{"formula": "NH4P", "sg": "P21/c", "xc": "r²SCAN+D4", "decomposition energy (negative if stable) [meV/atom]": 90}
{"formula": "Co2Al5", "sg": "P63/mmc", "xc": "r2SCAN meta-GGA", "density ρ [g/cc]": 4.45, "E_coh per atom [eV atom⁻¹]": 4.32, "D(EF) [per eV per atom]": 0.122, "observed": "density = 4.329 g/cm³ (X-ray)"}
{"formula": "mercuric fluoride (HgF2)", "sg": "Pnma", "xc": "HSE06 hybrid DFT", "calculated direct band gap [eV]": 2.66}
{"formula": "KBe2H5", "sg": "C2", "xc": "HSE06 hybrid DFT", "volume per atom [Å3/atom]": 11.2}
{"formula": "CsAlTiO4", "sg": "R-3m", "xc": "r²SCAN+U", "calculated direct band gap [eV]": 4.57}
{"formula": "Co3Mn3W2O12", "sg": "P1", "xc": "r²SCAN+U", "formation energy per atom [eV atom⁻¹]": -1.89}
{"formula": "ReMn3H2", "sg": "P-3m1", "case": "spin-unpolarized", "xc": "DFT (PBE)", "density ρ [g/cc]": 11.51, "E_coh per atom [eV atom⁻¹]": 4.02, "D(EF) [per eV per atom]": 0.76}
{"formula": "LiH5TeO6", "sg": "P1", "xc": "r2SCAN meta-GGA", "magnetization M [μB per atom]": 0.00}
{"formula": "NiMn2Cl6", "sg": "P-1", "xc": "r²SCAN+U", "largest local moment [μ_B]": 4.47, "Js [T]": 0.60, "FM stabilisation energy against the most favourable competing order [meV per magnetic atom]": -21}
{"formula": "NiMnF4", "sg": "P2", "xc": "r²SCAN+U", "magnetization M [μB per atom]": 0.83}
{"formula": "LiMnCl3", "sg": "R3c", "xc": "r²SCAN+U", "density ρ [g/cc]": 2.73, "decomposition energy (negative if stable) [meV/atom]": 16}
{"formula": "Ni2Pt3Al3", "sg": "Cmmm", "xc": "the learned potential PET-OMATPES, at its own relaxed structure and not DFT's", "V_atom (MLIP) [Å3/atom]": 13.37, "E_f (MLIP) [eV atom⁻¹]": -0.820, "MLIP-predicted energy above the convex hull of competing phases [meV/atom]": 31}
{"formula": "NH3SO2", "sg": "C2", "xc": "r²SCAN+D4", "magnetization M [μB per atom]": 0.00}
{"formula": "BIBO (bismuth triborate)", "xc": "r²SCAN with spin-orbit coupling", "r2SCAN Rashba coefficient αR at the CBM [eV Å]": 0.69, "r²SCAN single-axis weight of the spin polarisation at the bottom of the conduction band [%]": 58, "overall single-axis fraction of the CBM spin texture (r2SCAN) [%]": 56, "valence-band-edge valley splitting calculated with r²SCAN [meV]": 0.000}
{"formula": "BaMgB2O5", "sg": "C2", "xc": "r2SCAN meta-GGA", "magnetization M [μB per atom]": 0.00}
{"formula": "Rb3LaBr6", "sg": "R-3", "xc": "r²SCAN0", "calculated direct band gap [eV]": 6.90, "density ρ [g/cc]": 3.14, "decomposition energy (negative if stable) [meV/atom]": 41}